{"formula": "I6In2Pb", "sg": "R3", "xc": "HSE06", "calculated electronic band gap [eV]": 1.6}
{"formula": "ScMoN3", "sg": "Ama2", "case": "on the lattice of YMoN3", "xc": "HSEsol", "calculated electronic band gap [eV]": 1.5}
{"formula": "Hf3OTa", "sg": "Pm-3m", "case": "+3% uniaxial strain along [110]", "xc": "r²SCAN+SOC", "calculated electronic band gap [eV]": 0.0}
{"formula": "AgHg2InSe4", "sg": "I-42m", "case": "-2% biaxial strain in the (001) plane", "xc": "HSE06", "calculated electronic band gap [eV]": 0.4}
{"formula": "AlMn", "sg": "Pm-3m", "case": "+1.6% biaxial strain in the (110) plane", "xc": "HSE06", "calculated electronic band gap [eV]": 0.0}
{"formula": "La2O7Si2", "sg": "C2/m", "xc": "PBEsol+U", "calculated electronic band gap [eV]": 4.5}
{"formula": "CrO3Sb", "sg": "R3c", "xc": "LDA", "calculated electronic band gap [eV]": 1.3}
{"formula": "Au2Nb", "sg": "P6/mmm", "case": "at 8 GPa", "xc": "optB86b-vdW", "calculated electronic band gap [eV]": 0.0}
{"formula": "tetragonal O3PbTi", "sg": "P4mm", "xc": "DD-r²SCANH", "calculated electronic band gap [eV]": 3.2}
{"formula": "BeTe", "sg": "P4_2/mnm", "xc": "r²SCAN", "calculated electronic band gap [eV]": 2.3, "observed": "BeTe (zinc blende, F-43m): band gap = 2.8 eV (300 K, indirect, optical reflection)"}
{"formula": "LuO4Y", "sg": "Cm", "xc": "HSE06", "calculated electronic band gap [eV]": 5.8}
{"formula": "Mg4O5Zn", "sg": "I4/mmm", "case": "at 9 GPa", "xc": "DD-r²SCANH", "calculated electronic band gap [eV]": 6.6}
{"formula": "CuCd2GaSe4", "sg": "I-42m", "xc": "GW (G0W0@r²SCAN)", "calculated electronic band gap [eV]": 0.8}
{"formula": "SZr", "sg": "P-62m", "xc": "HSE06", "calculated electronic band gap [eV]": 0.0, "observed": "SZr (NaCl type, Fm-3m): band gap = 0 eV (a metal, no gap)"}
{"formula": "Au2InSbSn2", "sg": "P-4m2", "xc": "HSE06", "calculated electronic band gap [eV]": 0.0}
{"formula": "C2MgMnO6", "sg": "R-3", "case": "-1% biaxial strain in the (10-10) plane", "xc": "SOGGA11", "calculated electronic band gap [eV]": 2.5}
{"formula": "Cs3Nb2O8Y", "sg": "P-3m1", "xc": "HSE06", "calculated electronic band gap [eV]": 6.0}
{"formula": "CaZn4Se5", "sg": "I-4m2", "xc": "HISS", "calculated electronic band gap [eV]": 2.8}
{"formula": "BiLi2Rb", "sg": "Pmmn", "xc": "HSE06", "calculated electronic band gap [eV]": 0.7}
{"formula": "K2Na2O4Si", "sg": "C2/m", "xc": "evGW0@r²SCAN", "calculated electronic band gap [eV]": 2.0}
{"formula": "BeSb2Sn", "sg": "I-42d", "xc": "HSE06", "calculated electronic band gap [eV]": 0.6}
{"formula": "half-Heusler GeHfPt", "case": "+1.6% biaxial strain in the (111) plane", "xc": "GLLB-SC", "calculated electronic band gap [eV]": 1.1}
{"formula": "Cd3F8Hg", "sg": "Pm", "xc": "DD-PBE0", "calculated electronic band gap [eV]": 5.8}
{"formula": "Hf2PtZr", "sg": "P4/mmm", "xc": "rSCAN", "calculated electronic band gap [eV]": 0.0}
{"formula": "CdCs2Te2", "sg": "Ibam", "case": "on the lattice of Fr2CdTe2", "xc": "TASK", "calculated electronic band gap [eV]": 3.4}
{"formula": "SSe2TeZn4", "sg": "Pm", "xc": "HSE06", "calculated electronic band gap [eV]": 1.7}
{"formula": "Be2Cd2MgTe5", "sg": "I-4m2", "xc": "LDA", "calculated electronic band gap [eV]": 1.4}
{"formula": "O2Sn", "sg": "Pnma", "case": "on the lattice of PbO2", "xc": "r²SCAN+rVV10", "calculated electronic band gap [eV]": 0.8, "observed": "unstrained O2Sn (rutile, P42/mnm): band gap = 3.7 eV"}
{"formula": "BrLaS", "sg": "P4/nmm", "xc": "r²SCAN-L", "calculated electronic band gap [eV]": 3.0}
{"formula": "C2H2O4", "sg": "P21/c", "case": "at 4 GPa", "xc": "DD-PBE0", "calculated electronic band gap [eV]": 6.9}
{"formula": "layered hexagonal MgMoN2", "case": "+1% biaxial strain in the (0001) plane", "xc": "HSE06", "calculated electronic band gap [eV]": 1.0}
{"formula": "BiNaSe2", "sg": "R-3m", "xc": "DD-r²SCANH+SOC", "calculated electronic band gap [eV]": 1.3}